DFT results

Q: What does r²SCAN on HSE06 geometries give for a vacancy of Y in cubic Y2O3 (Ia-3) (charge 0, spin 1/2, on the Y site with 6 O at a mean 2.28 Å, about C2 symmetry, nucleus: Y with 6 O at 2.23 to 2.35 Å, 5.02 Å from the atom with the most spin, mean of 2 alike) (remark: the isotropic part lacks core polarization)?
A: The isotropic hyperfine constant a of yttrium-89 is -1.12 MHz and the ⁸⁹Y dipolar hyperfine coupling constant T (A∥ = A_iso + 2T) is -0.27 MHz.